In6BAs7 (space group R3m); GFN1-xTB (tight binding); volume: 26 Å³/atom
Ga6Al2P5Sb3 (space group R3m), -0.8% biaxial strain in the (11-20) plane; PBEsol; energy relative to the unstrained cell: 1.431 meV/atom; mean in-plane stress, positive in tension: -1.102 GPa
Fe2CoPt3Ni2 (space group R3m); r2SCAN; density of states within about 0.2 eV of the Fermi level: 0.921 states/eV per atom; spin polarisation near the Fermi level: -63.16 %; largest spin moment on one atom: 3.146 μB
NbO2 (space group I41/amd); MACE-MPA-0 (machine-learned potential); formation energy: -2.6 eV/atom [experiment: NbO2 (deformed rutile, I41/a): formation enthalpy -190.4 kcal/mol (298.15 K, third-law analysis of data at 1673-1823 K, H2 reduction equilibrium)]